DFT results

According to LAK on r2SCAN geometries, an O atom (bonded to 1 In and 2 Ga; 2.43 Å from the defect) at interstitial H (charge -1; as H on metal; nearest metals Zn at 1.5 Å, Ga at 2.1 Å, In at 3.3 Å, Zn at 3.4 Å and Ga at 3.5 Å) in amorphous In-Ga-Zn-O (In:Ga:Zn = 1:2:1) (remark: such values missed their lab check; a learned potential made the glass; usually not the lowest form at this charge; includes a lasting rearrangement of the glass) has a quadrupole coupling C_Q of ¹⁷O of 5.29 MHz. At the LAK on r2SCAN geometries level, an O atom (bonded to 2 In and 1 Zn; to 3 In and 1 Zn without the defect; 2.58 Å from the defect) at an O vacancy (charge +2; the missing O was bonded to 2 In and 2 Zn; nearest metals Zn at 2.3 Å, In at 2.5 Å, Zn at 3.1 Å, Ga at 3.3 Å and In at 3.3 Å) in low-density non-crystalline InGaZnO<sub>4</sub> (mass density 5.24 g/cm³) (remark: such values missed their lab check; a learned potential made the glass) shows a quadrupole coupling C_Q of ¹⁷O of 4.27 MHz. At the HSE06 on r2SCAN geometries level, an O atom (bonded to 1 In and 3 Ga at 1.85 to 2.29 Å) in amorphous oxide of In and Ga in the atomic ratio 1:5 (defect-free, melt-quenched sample 2) (remark: such values missed their lab check; a learned potential made the glass) shows a quadrupole coupling C_Q of ¹⁷O of -4.08 MHz. At the LAK on r2SCAN geometries level, an O atom (bonded to 2 In and 2 Zn; 2.94 Å from the defect) at interstitial H (charge -1; as a hydroxyl; nearest metals Zn at 2.7 Å, In at 2.7 Å, In at 2.8 Å, Zn at 2.8 Å and In at 3.0 Å) in amorphous oxide of In and Zn in the atomic ratio 1:1 (remark: such values missed their lab check; a learned potential made the glass; it may ionize in a larger cell; metals trap two of the electrons, and in HSE06 such forms are almost never as stable as charge +1; includes a lasting rearrangement of the glass) shows a quadrupole coupling C_Q of ¹⁷O of -2.88 MHz. According to DFT-r2SCAN, an O atom (bonded to 2 In, 1 Ga and 1 Zn; 2.86 Å from the defect) at an O vacancy holding two H (charge 0; as two H on metals; the missing O was bonded to 2 In and 1 Ga; nearest metals In at 1.8 Å, Ga at 2.1 Å, In at 2.4 Å, Ga at 3.1 Å and Zn at 3.4 Å) in amorphous In-Ga-Zn-O (In:Ga:Zn = 3:1:2) (remark: such values missed their lab check; a learned potential made the glass; includes a lasting rearrangement of the glass) has a quadrupole coupling C_Q of ¹⁷O of 3.18 MHz and a field-gradient asymmetry η of 0.43. According to HSE06 on r2SCAN geometries, an O atom (bonded to 1 Ga and 3 Zn; 3.15 Å from the defect) at interstitial H (charge -1; as H on metal; nearest metals Zn at 1.7 Å, Zn at 1.7 Å, Zn at 2.8 Å, Ga at 2.8 Å and Zn at 3.1 Å) in amorphous Ga-Zn oxide (Ga:Zn = 1:2) (remark: such values missed their lab check; a learned potential made the glass; usually not the lowest form at this charge; the sign means little, as η is near 1) has a quadrupole coupling C_Q of ¹⁷O of -2.92 MHz. At the LAK on r2SCAN geometries level, an O atom (bonded to 2 Ga and 1 Zn at 1.81 to 1.91 Å) in amorphous In-Ga-Zn-O (In:Ga:Zn = 1:3:2) (defect-free, melt-quenched sample 1) (remark: such values missed their lab check; a learned potential made the glass) shows a quadrupole coupling C_Q of ¹⁷O of 4.66 MHz. At the HSE06 on r2SCAN geometries level, an O atom (bonded to 1 In and 3 Zn; to 1 In and 2 Zn without the defect; 2.64 Å from the defect) at interstitial H (charge -1; as H on metal; nearest metals Zn at 1.7 Å, In at 1.9 Å, Zn at 2.5 Å, Ga at 3.0 Å and In at 3.1 Å) in amorphous In-Ga-Zn-O (In:Ga:Zn = 3:1:1) (remark: such values missed their lab check; a learned potential made the glass; usually not the lowest form at this charge) shows a quadrupole coupling C_Q of ¹⁷O of 4.27 MHz. At the LAK on r2SCAN geometries level, an O atom (bonded to 3 In and 1 Zn; 2.76 Å from the defect) at interstitial H (charge -1; as a hydroxyl; nearest metals Zn at 2.5 Å, In at 2.5 Å, In at 2.5 Å, In at 2.7 Å and Zn at 2.9 Å) in amorphous In-Ga-Zn oxide (In:Ga:Zn = 4:2:3) (remark: such values missed their lab check; a learned potential made the glass; it may ionize in a larger cell; metals trap two of the electrons, and in HSE06 such forms are almost never as stable as charge +1; the sign means little, as η is near 1) shows a quadrupole coupling C_Q of ¹⁷O of -1.57 MHz.